Relaxed structures from a DFT study of Be on In's site at the In core of the perfect 60° dislocation in InP (F-43m)

They can include metastable forms and reference structures, such as a clean host or a free molecule. Learned potentials proposed many of the starting structures, and made any amorphous part.

The defect in the dipole's cell (BeIn287P288, charge -1), relaxed in r2SCAN:
576
Lattice="19.6787 -20.5315 -0.9592 23.5939 20.5315 0.4259 0 0 16.707" pbc="T T T"
P 23.938 -3.845 -0.063
In 19.05 -2.981 -0.068
In 26.349 -2.982 -0.059
P 16.71 -3.893 0.04
P 21.714 -7.258 0.124
P 29.095 -7.183 0.135
In 24.119 -6.406 0.09
P 31.583 -3.555 0.085
P 21.504 -17.534 0.213
In 23.964 -16.662 0.205
P 24.135 -14.093 0.225
In 26.581 -13.258 0.229
P 26.644 -10.669 0.191
In 21.775 -9.819 0.201
In 29.078 -9.797 0.215
In 16.897 -6.435 0.208
In 31.521 -6.208 0.19
P 11.42 -0.637 0.238
In 16.778 -16.685 0.272
P 16.945 -14.131 0.341
In 19.336 -13.247 0.265
P 19.378 -10.689 0.263
In 14.594 -9.886 0.401
P 14.543 -7.347 0.41
In 34.212 -2.857 0.405
P 12.221 -10.775 0.538
In 12.062 -3.092 0.454
In 9.828 -6.627 0.644
P 42.136 -0.466 0.587
In 37.468 0.443 0.623
P 34.999 -0.393 0.714
P 7.415 -7.349 0.768
P 9.804 -4.137 0.802
P 37.981 2.96 0.778
In 5.358 -2.942 0.933
In 35.765 7.223 0.898
Be 33.416 4.073 0.989
P 33.435 6.256 1.002
P 6.037 -0.453 1.143
In 1.313 0.464 1.108
P 31.37 3.318 1.065
In 31.03 10.663 1.108
In 8.569 0.379 1.165
P 9.209 2.896 1.194
In 28.678 7.34 1.171
P 28.624 9.868 1.207
In 11.793 3.606 1.277
P 11.773 6.255 1.254
P 26.319 6.421 1.302
In 14.188 7.213 1.318
P 14.208 9.83 1.255
P 21.487 9.812 1.341
In 16.645 10.68 1.323
In 23.888 10.69 1.306
P 23.952 13.247 1.346
P 16.725 13.264 1.327
In 26.348 14.147 1.298
P 16.859 2.954 1.441
In 26.467 3.875 1.358
P 19.116 6.39 1.38
In 21.523 7.249 1.367
In 19.174 14.096 1.367
P 19.403 16.657 1.437
P 26.544 16.697 1.396
In 21.861 17.547 1.44
P 14.923 -0.56 1.467
P 24.12 2.962 1.467
In 19.268 3.824 1.469
In 17.263 0.401 1.629
P 22.166 -0.461 1.718
P 29.355 -0.372 1.691
In 24.531 0.429 1.705
P 20.285 -3.851 2.041
In 22.666 -2.988 1.999
In 31.45 0.95 1.955
P 27.695 -3.782 2.063
In 15.501 -3.012 2.109
In 30.136 -2.85 2.106
P 25.382 -7.237 2.19
In 20.487 -6.402 2.205
In 27.805 -6.362 2.205
In 20.338 -16.662 2.308
P 20.52 -14.103 2.347
In 22.936 -13.234 2.314
P 22.993 -10.666 2.29
P 30.278 -10.72 2.316
In 25.415 -9.813 2.272
P 18.11 -7.279 2.296
P 32.732 -7.153 2.301
P 17.919 -17.569 2.351
In 15.787 -13.242 2.435
In 18.182 -9.827 2.353
P 15.804 -10.702 2.476
In 13.36 -6.494 2.509
In 35.204 -6.372 2.453
P 13.223 -3.97 2.519
P 35.392 -3.795 2.503
In 11.045 -9.931 2.634
In 37.911 -2.985 2.569
P 11.016 -7.419 2.712
P 38.567 -0.484 2.703
In 41.012 0.433 2.681
In 34.052 0.786 2.813
P 34.413 3.298 2.771
In 36.838 3.915 2.845
In 6.291 -6.455 2.874
In 8.775 -3.183 2.919
P 6.374 -3.917 3.002
P 37.005 6.442 2.96
In 32.307 7.295 3.028
In 29.997 4.041 3.1
P 2.442 -0.429 3.194
In 4.912 0.458 3.227
P 29.886 6.55 3.243
P 32.23 9.823 3.161
P 9.523 -0.738 3.285
P 5.471 2.99 3.252
In 7.983 3.794 3.278
P 8.103 6.381 3.281
In 10.568 7.189 3.329
In 27.453 10.718 3.305
In 13.005 10.754 3.328
In 13.557 0.253 3.43
P 13.137 2.839 3.388
P 27.701 3.029 3.433
P 15.451 6.371 3.423
In 25.122 7.277 3.391
P 17.861 9.814 3.418
P 25.071 9.828 3.388
In 20.284 10.667 3.431
P 27.483 13.258 3.374
In 22.782 14.112 3.443
In 15.554 3.782 3.498
In 22.906 3.841 3.542
P 22.739 6.396 3.458
In 17.875 7.237 3.459
P 20.364 13.233 3.454
P 23.009 16.669 3.522
In 25.431 17.587 3.496
P 20.523 2.969 3.577
In 28.096 0.516 3.742
P 18.546 -0.457 3.761
P 25.776 -0.46 3.824
In 20.919 0.425 3.772
P 23.941 -3.842 4.112
In 19.054 -2.975 4.109
In 26.353 -2.977 4.115
P 16.714 -3.883 4.216
P 21.715 -7.256 4.3
P 29.096 -7.181 4.31
In 24.121 -6.404 4.266
P 31.583 -3.548 4.259
P 21.503 -17.534 4.391
In 16.758 -16.682 4.434
In 23.963 -16.662 4.383
P 24.135 -14.093 4.402
In 26.581 -13.257 4.405
In 19.334 -13.246 4.44
P 19.377 -10.688 4.437
P 26.644 -10.669 4.367
In 21.775 -9.818 4.376
In 29.079 -9.796 4.39
In 16.907 -6.422 4.385
In 31.522 -6.204 4.363
P 11.42 -0.638 4.415
P 16.94 -14.129 4.513
In 14.619 -9.855 4.576
P 14.553 -7.323 4.587
In 12.063 -3.093 4.628
In 34.209 -2.841 4.572
P 12.244 -10.719 4.712
In 9.829 -6.629 4.817
P 42.135 -0.464 4.766
In 37.465 0.449 4.792
P 7.418 -7.36 4.936
P 34.99 -0.359 4.852
P 37.943 2.974 4.921
P 9.805 -4.139 4.977
In 33.472 4.054 5.019
In 5.358 -2.941 5.11
In 35.851 7.293 5.06
P 31.1 3.196 5.232
P 33.438 6.564 5.166
P 6.036 -0.453 5.321
In 8.568 0.38 5.341
In 1.313 0.464 5.286
In 28.677 7.341 5.337
In 31.035 10.648 5.262
P 9.209 2.896 5.372
P 11.773 6.256 5.431
P 14.208 9.831 5.432
P 28.626 9.867 5.38
In 11.793 3.606 5.454
In 26.481 3.878 5.514
P 26.321 6.422 5.475
In 14.188 7.213 5.495
In 21.524 7.251 5.544
P 21.488 9.813 5.519
In 16.645 10.681 5.501
In 23.889 10.69 5.483
P 23.952 13.248 5.524
P 16.725 13.266 5.504
In 19.174 14.097 5.546
In 26.348 14.147 5.475
P 14.924 -0.557 5.644
P 16.86 2.956 5.618
P 24.131 2.965 5.636
In 19.268 3.826 5.646
P 19.117 6.392 5.557
P 19.401 16.659 5.615
P 26.544 16.697 5.573
In 21.86 17.548 5.618
In 17.265 0.404 5.806
P 22.171 -0.459 5.894
P 29.324 -0.413 5.876
In 24.537 0.431 5.878
P 20.287 -3.848 6.217
P 27.685 -3.798 6.241
In 22.669 -2.986 6.175
In 31.433 0.868 6.158
In 15.502 -3.007 6.286
In 30.126 -2.88 6.286
In 25.412 -9.818 6.448
P 25.377 -7.243 6.366
In 20.49 -6.401 6.382
In 27.799 -6.375 6.382
P 17.901 -17.563 6.519
In 20.327 -16.663 6.48
P 20.516 -14.104 6.523
In 22.933 -13.236 6.49
P 22.99 -10.669 6.466
P 30.278 -10.72 6.492
In 18.187 -9.826 6.531
P 18.113 -7.277 6.473
P 32.731 -7.15 6.476
In 15.798 -13.239 6.614
In 35.201 -6.363 6.626
P 15.807 -10.699 6.653
In 13.363 -6.485 6.688
P 13.224 -3.963 6.697
P 35.386 -3.781 6.674
In 37.909 -2.98 6.745
In 11.052 -9.917 6.816
P 11.018 -7.408 6.89
P 38.557 -0.475 6.877
In 41.007 0.436 6.858
In 6.295 -6.46 7.043
In 34.044 0.701 7.004
In 36.928 3.919 7.05
In 8.777 -3.183 7.094
P 37.008 6.447 7.141
P 6.378 -3.921 7.176
P 34.531 3.186 7.152
In 29.934 4.048 7.334
In 32.269 7.362 7.27
P 2.44 -0.429 7.373
In 4.911 0.456 7.406
P 5.468 2.989 7.431
P 29.873 6.556 7.423
P 32.222 9.877 7.354
P 9.524 -0.738 7.46
In 7.981 3.793 7.456
P 8.102 6.381 7.458
In 10.567 7.189 7.506
In 27.456 10.718 7.48
In 13.005 10.755 7.504
P 27.486 13.257 7.548
In 13.558 0.255 7.607
P 13.139 2.84 7.565
P 27.657 3.015 7.623
P 15.452 6.373 7.6
P 22.741 6.395 7.634
In 17.876 7.239 7.637
In 25.124 7.276 7.568
P 17.862 9.817 7.596
P 25.074 9.827 7.564
In 20.285 10.668 7.609
P 20.364 13.234 7.632
In 22.783 14.113 7.621
In 15.556 3.783 7.675
In 22.911 3.84 7.714
P 23.008 16.67 7.7
In 25.431 17.587 7.674
P 20.527 2.97 7.751
P 18.547 -0.456 7.937
In 20.921 0.425 7.947
In 28.087 0.505 7.928
P 25.767 -0.467 8.003
P 23.938 -3.846 8.289
In 19.055 -2.975 8.285
In 26.35 -2.985 8.293
In 24.119 -6.407 8.443
P 16.715 -3.882 8.393
P 31.578 -3.559 8.441
P 26.642 -10.671 8.544
P 21.714 -7.257 8.477
P 29.093 -7.186 8.488
In 31.519 -6.213 8.542
P 21.49 -17.531 8.568
In 16.785 -16.682 8.629
In 23.954 -16.663 8.559
P 24.131 -14.094 8.578
In 26.578 -13.26 8.582
In 19.337 -13.245 8.619
P 19.378 -10.687 8.616
In 21.776 -9.819 8.554
In 29.077 -9.8 8.568
In 16.909 -6.421 8.561
P 11.421 -0.634 8.591
P 16.943 -14.127 8.694
In 14.623 -9.853 8.754
P 14.554 -7.321 8.764
In 12.064 -3.088 8.808
In 34.206 -2.868 8.765
P 12.245 -10.715 8.891
P 42.127 -0.46 8.944
In 9.83 -6.623 8.997
In 37.462 0.444 8.975
P 7.415 -7.34 9.121
P 34.989 -0.391 9.06
P 37.978 2.963 9.133
P 9.806 -4.133 9.156
In 35.858 7.299 9.247
In 5.362 -2.949 9.286
In 33.449 4.068 9.299
P 31.091 3.187 9.421
P 33.44 6.574 9.355
P 6.038 -0.458 9.497
In 8.569 0.378 9.518
In 1.307 0.465 9.463
P 9.209 2.895 9.547
In 28.67 7.346 9.526
In 31.024 10.673 9.461
In 11.793 3.606 9.63
P 11.773 6.256 9.607
P 14.208 9.833 9.608
P 28.623 9.872 9.56
In 26.46 3.876 9.71
P 19.119 6.391 9.733
P 26.317 6.421 9.655
In 14.188 7.214 9.671
In 21.526 7.248 9.721
P 21.491 9.811 9.694
In 16.644 10.687 9.677
In 23.892 10.688 9.66
P 23.955 13.246 9.7
P 16.721 13.275 9.681
In 19.172 14.102 9.722
In 26.352 14.145 9.651
P 26.546 16.695 9.749
P 14.925 -0.557 9.82
P 16.864 2.957 9.795
P 24.116 2.96 9.819
In 19.274 3.825 9.824
P 19.397 16.664 9.792
In 21.857 17.551 9.795
In 17.265 0.404 9.982
P 22.166 -0.462 10.071
P 29.323 -0.415 10.058
In 24.532 0.427 10.057
P 20.285 -3.851 10.394
P 27.682 -3.801 10.419
In 22.667 -2.989 10.352
In 31.426 0.864 10.375
P 25.376 -7.245 10.544
In 15.503 -3.008 10.463
In 30.123 -2.885 10.468
P 22.989 -10.67 10.644
In 25.411 -9.82 10.626
In 20.489 -6.403 10.56
In 27.798 -6.378 10.56
P 17.898 -17.564 10.722
In 20.325 -16.664 10.667
P 20.514 -14.105 10.703
In 22.932 -13.237 10.668
P 30.278 -10.721 10.669
In 18.187 -9.827 10.71
P 18.111 -7.279 10.65
P 32.731 -7.153 10.656
In 15.797 -13.24 10.796
P 15.807 -10.7 10.831
In 35.201 -6.366 10.811
In 13.363 -6.486 10.867
P 13.225 -3.963 10.874
P 35.384 -3.783 10.871
In 37.907 -2.98 10.927
In 11.052 -9.919 10.999
In 40.999 0.436 11.04
P 11.018 -7.408 11.068
P 38.546 -0.474 11.066
In 6.295 -6.462 11.236
In 34.046 0.71 11.199
In 36.925 3.918 11.243
In 8.776 -3.184 11.274
P 37.007 6.446 11.324
P 6.377 -3.923 11.358
P 34.529 3.19 11.405
P 2.441 -0.43 11.545
In 29.935 4.046 11.535
In 32.267 7.362 11.471
P 32.222 9.877 11.535
P 9.523 -0.739 11.638
In 4.912 0.456 11.579
P 5.469 2.989 11.603
In 7.982 3.793 11.63
P 8.102 6.38 11.634
P 29.871 6.555 11.602
P 13.138 2.839 11.741
In 10.567 7.188 11.683
P 25.074 9.826 11.743
In 27.455 10.719 11.664
In 13.005 10.753 11.682
P 27.485 13.258 11.728
In 13.557 0.253 11.784
P 27.656 3.013 11.806
P 15.452 6.372 11.776
P 22.741 6.394 11.813
In 17.876 7.238 11.811
In 25.124 7.274 11.751
P 17.861 9.816 11.769
In 20.285 10.667 11.783
P 20.364 13.233 11.805
In 22.783 14.112 11.795
In 25.432 17.586 11.848
P 20.529 2.969 11.933
In 15.555 3.782 11.851
In 22.915 3.839 11.904
P 23.009 16.669 11.872
P 18.545 -0.458 12.114
In 20.918 0.424 12.125
In 28.084 0.502 12.112
P 25.764 -0.469 12.181
P 23.936 -3.848 12.467
In 19.054 -2.976 12.463
In 26.347 -2.986 12.471
In 24.117 -6.409 12.62
P 16.714 -3.884 12.57
P 31.579 -3.557 12.62
P 21.504 -17.535 12.743
In 23.963 -16.663 12.734
P 26.643 -10.671 12.721
In 21.773 -9.821 12.732
In 29.078 -9.8 12.745
P 21.712 -7.259 12.655
P 29.094 -7.186 12.666
In 16.907 -6.424 12.739
In 31.521 -6.212 12.721
In 16.751 -16.685 12.825
P 24.134 -14.094 12.754
In 26.58 -13.259 12.758
In 19.331 -13.249 12.798
P 19.375 -10.69 12.795
P 11.42 -0.638 12.768
P 16.937 -14.132 12.876
In 14.619 -9.857 12.932
P 14.553 -7.325 12.941
In 12.063 -3.092 12.985
In 34.205 -2.842 12.958
P 12.243 -10.721 13.071
P 42.134 -0.466 13.116
In 9.828 -6.629 13.177
In 37.443 0.451 13.163
P 7.418 -7.362 13.306
P 9.805 -4.139 13.333
P 34.961 -0.353 13.282
P 37.934 2.972 13.349
In 35.85 7.29 13.437
In 5.359 -2.942 13.463
P 33.435 6.568 13.546
In 1.312 0.463 13.638
P 31.094 3.174 13.606
In 33.457 4.057 13.583
P 6.036 -0.454 13.673
In 8.568 0.379 13.695
P 9.209 2.896 13.724
In 28.675 7.344 13.713
P 28.624 9.869 13.74
In 31.035 10.645 13.66
In 11.793 3.606 13.807
P 11.773 6.255 13.784
P 26.321 6.419 13.835
In 14.188 7.212 13.848
P 14.208 9.83 13.785
In 23.889 10.689 13.836
In 26.348 14.146 13.829
In 26.492 3.875 13.91
P 19.117 6.391 13.909
In 21.524 7.249 13.898
P 21.488 9.812 13.87
In 16.645 10.679 13.853
P 23.952 13.247 13.876
P 16.726 13.264 13.856
In 19.175 14.097 13.897
P 26.544 16.697 13.926
P 14.923 -0.561 13.998
P 16.859 2.954 13.971
P 24.137 2.966 14.005
In 19.268 3.824 14
P 19.402 16.658 13.966
In 21.861 17.547 13.969
P 22.165 -0.462 14.248
P 29.322 -0.417 14.235
In 17.263 0.401 14.16
In 24.529 0.43 14.234
In 22.666 -2.988 14.53
P 20.284 -3.852 14.571
P 27.68 -3.802 14.596
In 15.501 -3.012 14.641
In 30.12 -2.884 14.643
In 31.427 0.857 14.585
P 25.375 -7.245 14.72
In 20.487 -6.404 14.737
In 27.798 -6.378 14.736
In 20.338 -16.664 14.836
In 22.934 -13.237 14.844
P 22.99 -10.67 14.821
P 30.278 -10.721 14.847
In 25.411 -9.82 14.802
P 18.109 -7.282 14.828
P 32.732 -7.154 14.833
P 17.92 -17.571 14.885
P 20.518 -14.105 14.878
In 18.181 -9.83 14.888
In 15.783 -13.248 14.975
P 15.802 -10.707 15.009
In 13.36 -6.493 15.045
In 35.204 -6.375 14.982
P 35.396 -3.797 15.036
P 13.223 -3.97 15.052
In 37.914 -2.985 15.1
In 11.045 -9.931 15.181
P 11.015 -7.419 15.246
P 38.56 -0.482 15.231
In 41.008 0.431 15.212
In 6.292 -6.456 15.405
In 8.776 -3.183 15.449
In 34.05 0.815 15.436
P 6.375 -3.918 15.532
In 36.816 3.908 15.457
P 36.999 6.436 15.51
P 2.442 -0.43 15.723
In 32.302 7.293 15.716
P 32.231 9.823 15.73
P 9.523 -0.739 15.815
In 4.912 0.458 15.757
P 5.471 2.99 15.781
P 34.398 3.301 15.8
In 7.983 3.793 15.808
In 30.011 4.032 15.771
P 8.102 6.381 15.812
P 29.877 6.546 15.777
In 27.452 10.718 15.841
P 13.137 2.838 15.918
In 10.567 7.188 15.86
In 25.122 7.276 15.926
P 17.861 9.814 15.947
P 25.071 9.827 15.918
In 13.005 10.753 15.859
P 27.483 13.258 15.904
In 13.557 0.253 15.961
P 27.706 3.022 16.003
In 15.554 3.781 16.028
P 15.451 6.371 15.953
P 22.739 6.394 15.989
In 17.875 7.236 15.989
In 20.284 10.667 15.96
P 20.364 13.232 15.982
In 22.782 14.112 15.973
In 25.431 17.587 16.026
P 20.523 2.967 16.107
In 22.906 3.839 16.073
P 23.009 16.668 16.051
P 18.543 -0.462 16.291
In 20.916 0.422 16.302
In 28.079 0.504 16.285
P 25.761 -0.467 16.356
